We ran RPBE on r2SCAN+rVV10 geometries on one Sn atom on free-standing monolayer 1T-ZrS2 with one S vacancy in the upper face (remark: not checked against measurements; assumes that the spin changes freely) and found that its penetration barrier from above, relative to the landing site is 3.24 eV and its penetration barrier from below, relative to the landing site is 2.61 eV.
We ran ωB97M-V//ωB97X-D3(BJ) on gaseous BaBr (name: barium monobromide) and found that its Ba 6s character of the vertically ionized orbital is 88 %, its fraction of the orbital vacated by vertical ionization not spanned by the occupied free-atom shells is 10 % and its r_rms of the orbital vacated on vertical ionisation is 2.7 Å.
We ran RPBE on r2SCAN+rVV10 geometries on one In atom on free-standing monolayer 1H-MoS2 with Nb in place of one Mo (remark: the same calculation in r2SCAN+rVV10 missed its lab check) and found that its adsorption energy at the most stable site, relative to the isolated atom (positive = bound) is 2.62 eV, its relative energy of the permeation transition state (reference: isolated atom) is 5.79 eV, its ΔE_min (ref. adatom on pristine sheet) is -1.95 eV and its transition-state energy for passing through the sheet, relative to an adatom on the pristine sheet is 6.46 eV.
When the etch step (*O)SiF3 + ClF3(g) → *OClF2 + SiF4(g) (ClF3 breaking the last Si-O back bond; once the site has reacted with 1 HF) on amorphous SiO2 with an areal fluorine density of 4.1 atoms/nm² (four-coordinate Si site, Si-F = 1.56/1.57/1.57 Å and Si-O = 1.61 Å in the initial state, 1.61 Å bond dissociates, 1.45 nm² periodic cell) is calculated with transition-state theory on RPBE//r2SCAN+rVV10 (remark: r2SCAN+rVV10 missed its lab check on barriers; a lower path may exist; one patch of a glass that a learned potential made; one site of one small amorphous model; the surface is metastable, as it has a lower form), the common logarithm of the rate in s⁻¹ per empty site for crossing the barrier from the gas at 1 Torr and 25 °C is -17.6, the common logarithm of the rate in s⁻¹ per empty site for crossing the barrier from the gas at 1 Torr and 250 °C is -10.1 and the common logarithm of the rate in s⁻¹ per empty site for crossing the barrier from the gas at 1 Torr and 600 °C is -5.9.